DFT results

The solute Co on the (110) surface of Mo in Im-3m (unreconstructed, with the step along [1-11], on the vicinal (5 4 -1) surface with terraces 11.5 Å wide, one Co per 8.1 Å of step, with Co as an adatom on the terrace) was studied in PBEsol, where its Δz above the unrelaxed top layer of the terrace equals 1.58 Å and its shortest Co-Mo interatomic distance equals 2.29 Å.
Atomic hydrogen adsorbed on the (100) surface of cubic copper (Cu) in No. 225 (surface: vicinal (9 -1 1), unreconstructed, step direction: [011], terrace width: 11.4 Å, coverage: 1 H per 7.6 Å of step, site: terrace center, Cu neighbors: 2 (terrace)) was studied in PBEsol, where its Δz above the unrelaxed top layer of the terrace equals 1.08 Å and its shortest H-Cu interatomic distance equals 1.63 Å.